{"formula": "bond cleavage in CH3OH* to yield CH3O* and H* on Ir(211) with an acetylacetonate adlayer of 1.6 ligands nm⁻²", "case": "1.82 nm² cell, acac: acetylacetonate", "xc": "RPBE//rev-vdW-DF2", "remark": "the layer has a lower arrangement that the search missed; the barrier may be too high, as the path starts above the reactants' lowest state; the search may have missed a lower arrangement of the layer; the clean surface's cell may differ in width", "change in apparent activation energy relative to the clean surface, both measured from the gas phase [eV]": 0.03}
{"formula": "elementary step Ru(acac)2(CO)2* → Ru(CH3C(O)CHC(CH2)O)(acac)(CO)2* + H* on Ru(10-15) with 5.9 O nm⁻² preadsorbed", "case": "1.69 nm² cell, acac: acetylacetonate", "xc": "optB88-vdW//rev-vdW-DF2", "remark": "the same calculation in rev-vdW-DF2 missed its lab check on clean surfaces' barriers; the layer rearranges into a higher form than its reference, and a lower one may exist; the search may have missed a lower arrangement of the layer; it binds differently on the clean surface", "change in apparent activation energy relative to the clean surface, both measured from the gas phase [eV]": 1.92}